Computed values

- low-density amorphous structure of InGaZnO₄ at 4.75 grams per cubic centimetre, O atom (bonded to 2 In, 1 Ga and 1 Zn; to 2 In and 1 Ga without the defect; 3.58 Å from the defect) at interstitial H (charge +1; as a hydroxyl; nearest metals In at 2.6 Å, In at 2.7 Å, Zn at 3.0 Å, Zn at 3.6 Å and Zn at 3.8 Å): r²SCAN (remark: not checked against measurements; a learned potential made the glass; without the cell's charged background, about 0.2 eV higher per unit of positive charge; with the core hole its sign may differ) O 1s XPS binding energy shift (initial-state approximation) referenced to the mean of all O sites in the defect-free film 0.38 eV, O 1s binding energy shift in the initial-state approximation, relative to the same atom without the defect 0.93 eV